With r2SCAN meta-GGA, we obtain for Sr2CaCu2O4Cl2 (space group I4/mmm) a magnetic moment per atom of 0.0 Bohr magnetons per atom. With r2SCAN meta-GGA, we obtain for Y2Fe3Sn5 (space group C2/m) a magnetic moment per atom of 0.0 Bohr magnetons per atom. Calculations on C8H12Cu2O8P2 (space group P21/c) with r²SCAN+rVV10 yield a magnetic moment per atom of 0.0 Bohr magnetons per atom. With r2SCAN meta-GGA, we obtain for BaCrS3 (barium chromium sulfide) (space group Cm) a magnetic moment per atom of 0.4 Bohr magnetons per atom.